Q: What does r2SCAN with HSE06 band edges give for a Cu_i center in alpha-quartz SiO2 (P3221, No. 154) (growth conditions giving the lowest defect formation energy)?
A: The ΔE_f(q = +2) with the Fermi energy at the VBM is -2.94 eV, the ΔE_f(q = +1) with the Fermi energy at the VBM is -1.60 eV, the ΔE_f(q = 0) with the Fermi energy at the VBM is 4.72 eV and the ΔE_f(q = -1) with the Fermi energy at the VBM is 10.52 eV.

Q: What does r2SCAN with HSE06 band edges give for Zr on Y's site in Y4Al2O9 (P21/c) (site 4e at 0.02 0.1 0.31, in the growth that favours it most) (remark: further charges may be stable)?
A: The ΔE_f(q = +1) with the Fermi energy at the VBM is -4.01 eV and the ΔE_f(q = -1) with the Fermi energy at the VBM is 6.87 eV.

Task: estimate the r2SCAN+rVV10 with HSE06 band edges result for a V_Ge center in monoclinic TiGeTe6 (C2/m, No. 12) (growth conditions giving the lowest defect formation energy) (remark: further charges may be stable).
Answer: ΔE_f(q = -2) with the Fermi energy at the VBM 1.46 eV

Task: estimate the r2SCAN with HSE06 band edges result for a Bi_Mg center in monoclinic Bi2MgO4 (C2/m, No. 12) (growth conditions giving the lowest defect formation energy) (remark: further charges may be stable).
Answer: ΔE_f(q = +3) with the Fermi energy at the VBM -3.85 eV, ΔE_f(q = +2) with the Fermi energy at the VBM -2.42 eV, ΔE_f(q = +1) with the Fermi energy at the VBM -1.32 eV, ΔE_f(q = -1) with the Fermi energy at the VBM 4.75 eV, ΔE_f(q = -2) with the Fermi energy at the VBM 7.92 eV and ΔE_f(q = -3) with the Fermi energy at the VBM 10.78 eV

Task: estimate the r2SCAN+rVV10 with HSE06 band edges result for an Ag_i center in orthorhombic Ag3AsSe4 (Pmn21, No. 31) (growth conditions giving the lowest defect formation energy) (remark: further charges may be stable).
Answer: ΔE_f(q = +1) with the Fermi energy at the VBM -0.18 eV, ΔE_f(q = 0) with the Fermi energy at the VBM 0.69 eV and ΔE_f(q = -1) with the Fermi energy at the VBM 1.48 eV

Task: estimate the r2SCAN with HSE06 band edges result for an Al_Te center in γ-TeO2 (growth conditions giving the lowest defect formation energy) (remark: further charges may be stable).
Answer: ΔE_f(q = -1) with the Fermi energy at the VBM 3.64 eV, ΔE_f(q = -2) with the Fermi energy at the VBM 7.38 eV and ΔE_f(q = -3) with the Fermi energy at the VBM 10.79 eV

Q: What does r2SCAN with HSE06 band edges give for a N_C center in 6H-SiC (2a site, fractional coordinates 0, 0, 0.37, growth limit where the defect forms most readily) (remark: further charges may be stable)?
A: The ΔE_f(q = +1) with the Fermi energy at the VBM is -1.28 eV and the ΔE_f(q = 0) with the Fermi energy at the VBM is 1.56 eV.

Task: estimate the r2SCAN+rVV10 with HSE06 band edges result for an Al_Zn center in tetragonal ordered Cd0.75Zn0.25Te (I-42m, No. 121) (growth conditions giving the lowest defect formation energy).
Answer: ΔE_f(q = +1) with the Fermi energy at the VBM -0.98 eV and ΔE_f(q = 0) with the Fermi energy at the VBM 0.71 eV

Task: estimate the r2SCAN with HSE06 band edges result for interstitial H in Cu2BeSiSe4 (I-42m) (in the growth that favours it most).
Answer: ΔE_f(q = +1) with the Fermi energy at the VBM 1.38 eV and ΔE_f(q = -1) with the Fermi energy at the VBM 2.47 eV

Task: estimate the r2SCAN with HSE06 band edges result for a N_S center in keutschite (AgCu2AsS4) (growth conditions giving the lowest defect formation energy).
Answer: ΔE_f(q = 0) with the Fermi energy at the VBM 3.63 eV and ΔE_f(q = -1) with the Fermi energy at the VBM 3.67 eV

Task: estimate the r2SCAN with HSE06 band edges result for a Br_S center in tetragonal SrS2 (I4/mcm, No. 140) (growth conditions giving the lowest defect formation energy).
Answer: ΔE_f(q = +1) with the Fermi energy at the VBM 1.00 eV, ΔE_f(q = 0) with the Fermi energy at the VBM 1.64 eV and ΔE_f(q = -1) with the Fermi energy at the VBM 2.64 eV

Q: What does r2SCAN with HSE06 band edges give for a Si_As center in monoclinic CoAs2 (P21/c, No. 14) (4e (0.16, 0.13, 0.83), under optimal growth conditions for forming this defect)?
A: The ΔE_f(q = 0) with the Fermi energy at the VBM is 1.22 eV and the ΔE_f(q = -1) with the Fermi energy at the VBM is 1.23 eV.

Task: estimate the r2SCAN with HSE06 band edges result for Pm on Y's site in YScO3 (Ibca) (site 8e at 0 0.25 0.04, in the growth that favours it most) (remark: further charges may be stable).
Answer: ΔE_f(q = 0) with the Fermi energy at the VBM 0.44 eV, ΔE_f(q = -1) with the Fermi energy at the VBM 5.63 eV and ΔE_f(q = -2) with the Fermi energy at the VBM 10.88 eV

Q: What does r2SCAN with HSE06 band edges give for a V_Al center in rhombohedral MgAl2TiO6 (R3, No. 146) (3a site, fractional coordinates 0, 0, 0.71, growth limit where the defect forms most readily) (remark: further charges may be stable)?
A: The ΔE_f(q = 0) with the Fermi energy at the VBM is 5.79 eV, the ΔE_f(q = -1) with the Fermi energy at the VBM is 7.07 eV, the ΔE_f(q = -2) with the Fermi energy at the VBM is 8.44 eV and the ΔE_f(q = -3) with the Fermi energy at the VBM is 10.53 eV.

Task: estimate the r2SCAN with HSE06 band edges result for a Ga_Si center in monoclinic BaRh2Si9 (C2/c, No. 15) (8f (0.0, 0.34, 0.52), growth conditions giving the lowest defect formation energy).
Answer: ΔE_f(q = 0) with the Fermi energy at the VBM 0.79 eV and ΔE_f(q = -1) with the Fermi energy at the VBM 0.79 eV

Q: What does r2SCAN+rVV10 with HSE06 band edges give for Al vacancy in AgAlTeSe (I212121) (in the growth that favours it most)?
A: The ΔE_f(q = +3) with the Fermi energy at the VBM is 2.07 eV, the ΔE_f(q = +2) with the Fermi energy at the VBM is 2.56 eV, the ΔE_f(q = -1) with the Fermi energy at the VBM is 2.87 eV, the ΔE_f(q = -2) with the Fermi energy at the VBM is 4.04 eV and the ΔE_f(q = -3) with the Fermi energy at the VBM is 5.77 eV.

Q: What does r2SCAN with HSE06 band edges give for an Y_Ca center in rhombohedral Ca2Pt3O8 (R-3m, No. 166) (reservoirs: phases into which the host would decompose) (remark: further charges may be stable)?
A: The ΔE_f(q = +1) with the Fermi energy at the VBM is -0.40 eV and the ΔE_f(q = 0) with the Fermi energy at the VBM is 1.56 eV.

Q: What does r2SCAN with HSE06 band edges give for interstitial H in CdZn3S4 (P-43m) (in the growth that favours it most)?
A: The ΔE_f(q = +1) with the Fermi energy at the VBM is 0.24 eV and the ΔE_f(q = -1) with the Fermi energy at the VBM is 4.54 eV.

Q: What does r2SCAN with HSE06 band edges give for a Ba_i center in cubic BaLa2O4 (Fd-3m, No. 227) (growth conditions giving the lowest defect formation energy) (remark: further charges may be stable)?
A: The ΔE_f(q = +2) with the Fermi energy at the VBM is -4.89 eV.

Task: estimate the r2SCAN+rVV10 with HSE06 band edges result for a H_i center in monoclinic Ca5MgTe6 (C2/m, No. 12) (growth conditions giving the lowest defect formation energy).
Answer: ΔE_f(q = +1) with the Fermi energy at the VBM 1.04 eV and ΔE_f(q = -1) with the Fermi energy at the VBM 3.19 eV

Task: estimate the r2SCAN with HSE06 band edges result for Zr on Y's site in KY3F10 (Fm-3m) (in the growth that favours it most) (remark: further charges may be stable).
Answer: ΔE_f(q = +1) with the Fermi energy at the VBM -6.54 eV, ΔE_f(q = 0) with the Fermi energy at the VBM 0.57 eV, ΔE_f(q = -1) with the Fermi energy at the VBM 8.78 eV, ΔE_f(q = -2) with the Fermi energy at the VBM 17.44 eV and ΔE_f(q = -3) with the Fermi energy at the VBM 26.00 eV

Q: What does r2SCAN with HSE06 band edges give for a Si_Ga center in orthorhombic MgGaF5 (C2221, No. 20) (growth conditions giving the lowest defect formation energy) (remark: further charges may be stable)?
A: The ΔE_f(q = +1) with the Fermi energy at the VBM is -4.68 eV and the ΔE_f(q = 0) with the Fermi energy at the VBM is 1.85 eV.

Q: What does r2SCAN with HSE06 band edges give for I on Se's site in RuAsSe (P21) (site 2a at 0.35 0.88 0.88, in the growth that favours it most) (remark: further charges may be stable)?
A: The ΔE_f(q = +1) with the Fermi energy at the VBM is 1.01 eV and the ΔE_f(q = 0) with the Fermi energy at the VBM is 2.65 eV.

Task: estimate the r2SCAN with HSE06 band edges result for N on O's site in Sr2BiV3O11 (P-1) (site 2i at 0.47 0.66 0.41, in the growth that favours it most).
Answer: ΔE_f(q = +3) with the Fermi energy at the VBM -1.15 eV, ΔE_f(q = +2) with the Fermi energy at the VBM -0.27 eV, ΔE_f(q = +1) with the Fermi energy at the VBM 1.24 eV, ΔE_f(q = 0) with the Fermi energy at the VBM 3.56 eV and ΔE_f(q = -1) with the Fermi energy at the VBM 4.78 eV